First-principles data

| formula | space group | functional | result |
|---|---|---|---|
| orthorhombic In₂Al₅Sb₇ | Imm2 | HSE06 | theoretical widest band gap in the vicinity of the Fermi level 1.527 eV; theoretical electronic gap between occupied and empty levels 1.527 eV |
| monoclinic Au₂SbF₈ | C2/m | rev-vdW-DF2 | lattice parameter a 10.01 Å; lattice parameter b 5.439 Å; c-axis length 6.253 Å; calculated density 6.512 g/cm^3; average nearest-neighbor distance 1.930 Å; β (conventional cell) 90.67 deg |